Calculated properties

According to ωB97M-V/SMD//B3LYP-D4, the aqueous oxidation of the Si-Si bond of SiH-Si at a corner of a ten-atom cage cut from silicon and capped with H, as on a (111) face (a cluster model of silicon) by peracetic acid with HF (3 further explicit waters, etchant at 1 mol/L, its parts already together, an alternative to the lowest path found, one-step oxidation) (remark: this method missed its lab check) has a Gibbs free energy barrier at 25 °C (largest rise from the reactants or any preceding minimum) of 123.7 kJ/mol.

According to DFT-HSE06, an O vacancy with added NH near the interface of orthorhombic Hf0.5Zr0.5O2(100) on amorphous Al2O3 (0.7 Å into the amorphous Al2O3 from interface 1) (remark: one site in one model; this method missed its lab check) has an isotropic N-14 hyperfine coupling constant of the atom with the largest spin density, charge state +1 of 31.5 MHz.

According to DFT-PBEsol, the solute element Si at the (111)-oriented free surface of cubic Rh (#225) (unreconstructed, with the B step (close-packed, with a triangular microfacet), on the vicinal (332) surface with terraces 12.3 Å wide, one Si per 8.0 Å of step, with Si in place of a step-edge Rh atom) (remark: converged only to about 0.04 eV) has a work function change relative to the clean surface of 0.08 eV.

According to a collision-limit estimate on ωB97M-V//PBE0-D3(BJ), the gas-phase reaction MgCp(CF3) → MgCp + CF3 (remark: not checked against measurements) has a log₁₀ of the upper-bound high-pressure-limit rate coefficient in s⁻¹ at 200 °C of -15.4, a log₁₀ of the upper-bound high-pressure-limit rate coefficient in s⁻¹ at 300 °C of -9.6 and a log₁₀ of the upper-bound high-pressure-limit rate coefficient in s⁻¹ at 400 °C of -5.4.

According to HSE06-D3(BJ)//r2SCAN+rVV10 with a ωB97M-V cluster correction, the etch step (*Ge)SiF3 + H2O(g) → *GeH + SiF3(OH)(g) (H2O breaking the last Si-Ge back bond) on Ge(111), with one H on each top Ge atom (1.25 nm² cell) (remark: not checked against measurements) has an E_ads of the reactant (negative if bound) of -0.19 eV, a net energy change from isolated reactants to isolated products of -0.71 eV, a ΔE_rxn from isolated reactants to adsorbed products (before desorption) of -0.98 eV and a desorption energy of the gas-phase product of 0.26 eV.

According to r2SCAN+rVV10//rev-vdW-DF2, AlCp adsorbed on Al-terminated NiAl(100) (remark: the same calculation in rev-vdW-DF2 missed its lab check on binding energies; an adsorbate's ring lies on the surface, and has nearly left its metal) has a harmonic ΔG_ads at 200 °C, 10 Pa of -1.46 eV, a harmonic ΔG_ads at 300 °C, 10 Pa of -1.17 eV and a harmonic ΔG_ads at 400 °C, 10 Pa of -0.89 eV.

According to DFT-HSE06, a defect pair of a boron substitutional on aluminum and a zirconium substitutional on aluminum in wurtzite AlN (charge 0, spin 1/2, about C1 symmetry, nucleus: N with 3 Al at 1.86 to 1.87 Å and 1 Zr at 2.11 Å, 2.11 Å from the atom with the most spin) has a ¹⁴N Fermi contact hyperfine constant of -1.50 MHz, a ¹⁴N anisotropic hyperfine constant b (A∥ = a + 2b) of 1.70 MHz, a ¹⁴N quadrupole coupling constant e²qQ/h of -0.67 MHz, a η of 0.88, a ∫(ρ↑ − ρ↓) dV over the atom's Voronoi cell of 0.043 electrons and a l = 1 component of the spin population in the atom's PAW sphere of 0.010 electrons.

According to DFT-HSE06, a defect pair of an arsenic substitutional on silicon and a silicon-site vacancy in 4H-SiC (on the quasi-cubic site of Si and the quasi-cubic site of Si, net spin 2 μB at charge -1 and 1 μB at charge -2) (remark: the spin is unsure) has a configuration-coordinate difference ΔQ between the q = -1 and q = -2 equilibrium geometries of 0.73 amu^½ Å and a largest atomic displacement between the -1 and -2 charge states of 0.07 Å.

According to DFT-r2SCAN, an interstitial zinc atom in orthorhombic MoN (#62) (remark: not checked against measurements; the perfect host can distort, which makes this less sure) has a heat of solution of Zn from bulk zinc of 7.79 eV.

According to HSE06 ΔSCF on r2SCAN geometries, a defect pair of a germanium substitutional on zirconium and a lanthanum substitutional on zirconium in m-ZrO2 (charge -1, atom: Ge with 6 O at 1.83 to 2.04 Å, part of the defect) (remark: such values missed their lab check) has a Ge 2p binding energy minus that of germanium substituting for zirconium in charge state 0 of -0.25 eV.

According to DFT-HSE06, Mn on Ga's site next to interstitial Be in wurtzite GaN (P63mc) (charge +2, spin 2, about Cs symmetry, nucleus: N with 1 Mn at 1.93 Å and 3 Ga at 1.97 to 1.98 Å, 1.93 Å from the atom with the most spin) has a l = 1 component of the spin population in the atom's PAW sphere of -0.086 electrons.

At the RPBE on rescaled rev-vdW-DF2 geometries level, a layer of atomic H on the ferromagnetic Co(0001) surface (14.7 H atoms/nm²) (remark: the same calculation in rev-vdW-DF2 missed its lab check on pure metals) shows a mean adsorption energy of H per atom, gas-phase ½ H2 reference, negative if exothermic of -0.33 eV.

At the DFT-r2SCAN level, an H atom (of a hydroxyl; nearest O at 0.971 and 2.10 Å; its O has Ga at 2.03 Å (which has 5 O), Ga at 2.03 Å (5 O), In at 2.15 Å (6 O); H at 2.13 Å) at an O vacancy holding two H (charge +2; as one H on metal and a hydroxyl; the missing O was bonded to 2 In and 1 Ga; nearest metals Ga at 1.9 Å, In at 2.7 Å, Ga at 3.0 Å, Ga at 3.2 Å and In at 3.4 Å) in amorphous ternary oxide containing indium and gallium in a mole ratio of 1 to 2 (remark: such values missed their lab check, which had only other elements; a learned potential made the glass) shows an electric quadrupole coupling constant C_Q of the ²H nucleus of 0.276 MHz and a quadrupole asymmetry parameter η of 0.07.

According to HSE06 on r2SCAN geometries, a Ga atom (bonded to 5 O; 3.35 Å from the defect) at an O vacancy (charge +2; the missing O was bonded to 3 In; nearest metals In at 2.3 Å, In at 2.6 Å, Ga at 2.9 Å, In at 3.3 Å and Ga at 3.4 Å) in amorphous ternary oxide containing indium and gallium in a mole ratio of 2 to 1 (remark: such values missed their lab check; a learned potential made the glass; the sign means little, as η is near 1) has a nuclear quadrupole coupling constant C_Q of ⁷¹Ga of -12.6 MHz.

At the r2SCAN+rVV10 level, the band of the rock of CH2 bonded to two C (the highest in wavenumber of 5 such; one mode per cell) at the reacting site after the step O-H* + Ir(EtCp)(cod) → O-Ir(cod)* + EtCpH (cod = 1,5-cyclooctadiene) on (101) surface of α-cristobalite SiO2 with 4.9 Q³ silanols/nm² (1.6 nm² cell) (remark: such values missed their lab check in r2SCAN+rVV10; the product may have lower forms) shows a harmonic vibrational wavenumber ν̃ of 1093 1/cm.

According to ωB97X-D3(BJ), an intermediate of the gas-phase ligand exchange Ta(CH3)2Br3 + Al(CH3)3 → Ta(CH3)3Br2 + Al(CH3)2Br (singlet, with both the old and the new bonds) has a Ta–Br distance (bond broken in the reaction) of 2.77 Å, a Ta-Br MBO (bond broken on reaction) of 0.53, an Al–C distance (bond broken in the reaction) of 2.14 Å, an Al-C MBO (bond broken on reaction) of 0.52, a r_Ta–C (bond formed during the reaction) of 2.39 Å and a Mayer bond order for the tantalum–carbon bond established in the course of the reaction of 0.68.